Compound & Space group & System & Theory & Result \\
\hline
Ge1 La2 Zn1 & Fm$\bar{3}$m, #225 & $\mathrm{K_{La}}$ center, on 1 of 16 sublattice sites & HSE06 & density of states within about 0.4 eV of the Fermi level 0.512 states/eV per atom \\
Al3 Ca3 Ge2 Pd1 & P$\bar{6}$2m, #189 & - & r2SCAN & density of states within about 0.4 eV of the Fermi level 0.379 states/eV per atom; shear modulus (Hill average) 51.22 GPa; Young's modulus (Hill average) 123.9 GPa; elastic constant C11 122.1 GPa; elastic constant C12 35.71 GPa; elastic constant C13 47.28 GPa \\
Co1 Ni5 Pt6 & P4/mmm, #123 & - & PBEsol & density of states within about 0.4 eV of the Fermi level 1.420 states/eV per atom; spin polarisation near the Fermi level -40.35 %; largest spin moment on one atom 1.974 μB \\
D019 MoIr$_{3}$ & - & $\mathrm{Zr_{Ir}}$ center, 16.7% Zr-doped & HSE06 & density of states within about 0.4 eV of the Fermi level 0.527 states/eV per atom \\
Ca1 N2 Zr1 & Imma, #74 & - & r2SCAN-L & density of states within about 0.4 eV of the Fermi level 0.115 states/eV per atom \\
A15 Ti$_{3}$Au & - & $\mathrm{Ni_{Au}}$ center, 12.5% Ni-doped & PBEsol & density of states within about 0.4 eV of the Fermi level 1.117 states/eV per atom \\
Ag4 Ga1 Sn3 Sr2 & C222, #21 & $\mathrm{In_{Sn}}$ center (4-fold site), on 1 of 9 sublattice sites & PBEsol & density of states within about 0.4 eV of the Fermi level 0.455 states/eV per atom \\
YScCu & P31m & - & r2SCAN+D3(BJ) & density of states within about 0.4 eV of the Fermi level 0.690 states/eV per atom \\
Ca3 S8 Sc3 Zn1 & R$\bar{3}$m, #166 & - & HSE06 & density of states within about 0.4 eV of the Fermi level 0.198 states/eV per atom \\
C7 Ge1 Si6 Sn2 & Cm, #8 & $\mathrm{B_{C}}$ center (site 2 of 7), on 1 of 14 sublattice sites & r2SCAN & density of states within about 0.4 eV of the Fermi level 0.026 states/eV per atom \\
Pt2 Si3 & P6$_{3}$/mmc, #194 & $\mathrm{Fe_{Si}}$ center (6-fold site), 16.7% Fe-doped & HSE12s & density of states within about 0.4 eV of the Fermi level 0.284 states/eV per atom; spin polarisation near the Fermi level 2.20 %; net spin moment of the cell 3.679 μB; largest spin moment on one atom 3.876 μB \\
Ca6 Pt1 Rh1 & P$\bar{3}$1c, #163 & $\mathrm{v_{Rh}}^{×}$ center, cell size N$_{atoms}$ = 32 & r2SCAN+SOC & density of states within about 0.4 eV of the Fermi level 0.594 states/eV per atom \\